Simulation summary

Ru7Ir3 (P-6m2), Fe substituting for Ru (site 4 of 4), 4.76% Fe by rVV10 (remark: doubtful) => net spin magnetization integrated over the cell 1.22 Bohr magnetons
wurtzite CdSe (P63mc), Si substituting for Se, 1 in 18 by r²SCANh => net spin magnetization integrated over the cell 2 Bohr magnetons, maximum local spin moment 0.619 Bohr magnetons
Ba2Se3S (P1), N substituting for S, 25% N by WC => net spin magnetization integrated over the cell 1 Bohr magnetons, maximum local spin moment 0.457 Bohr magnetons
Bi₃SbS₃Te₃ (Cm), neutral Cu interstitial, supercell size: 30 atoms by TASK (remark: doubtful: the moment doesn't fit the electron count, so bands are partly filled on this k-mesh) => net spin magnetization integrated over the cell 0.525 Bohr magnetons, maximum local spin moment 0.064 Bohr magnetons
Ca3Y3AgS8 (R-3m), neutral Ca vacancy, 30-atom cell by PBEsol (remark: doubtful: the moment doesn't fit the electron count, so bands are partly filled on this k-mesh) => net spin magnetization integrated over the cell 0.500 Bohr magnetons, maximum local spin moment 0.060 Bohr magnetons
Mg₂BeCd₃Te₆ (P3m1), Sb atom occupying a Te lattice site (site 3 of 6), 16.7% Sb-doped by r2SCAN (remark: doubtful) => net spin magnetization integrated over the cell 0.379 Bohr magnetons, maximum local spin moment 0.182 Bohr magnetons
Hf₂SnS₃Se₃ (P3m1), Al atom occupying a Sn lattice site, substitution level 1/4 by r²SCAN+rVV10 (remark: doubtful: the moment doesn't fit the electron count, so bands are partly filled on this k-mesh) => net spin magnetization integrated over the cell 0.674 Bohr magnetons, maximum local spin moment 0.035 Bohr magnetons
Ba₂ZrPdO₆ (Fm-3m), neutral vacant Zr site, supercell size: 40 atoms by revTPSS => net spin magnetization integrated over the cell 4 Bohr magnetons, maximum local spin moment 0.377 Bohr magnetons
FrNaH₂ (P4/nmm), neutral H self-interstitial, supercell size: 32 atoms by AM05 (remark: doubtful: the cell's symmetry or starting geometry may have kept it from a lower structure) => net spin magnetization integrated over the cell 1 Bohr magnetons
LiTiP₂O₇ (lithium titanium pyrophosphate) (P2₁), neutral vacant O site (site 6 of 7), supercell size: 44 atoms by r2SCAN => net spin magnetization integrated over the cell 4 Bohr magnetons, maximum local spin moment 0.773 Bohr magnetons
CrVO4-type indium phosphate, Pb atom occupying an In lattice site, substitution level 1/8 by PBEsol => net spin magnetization integrated over the cell 0.926 Bohr magnetons, maximum local spin moment 0.183 Bohr magnetons
KBO₂ (potassium metaborate) (R-3c), Sn atom occupying a B lattice site, substitution level 1/12 by PBEsol => net spin magnetization integrated over the cell 1 Bohr magnetons, maximum local spin moment 0.218 Bohr magnetons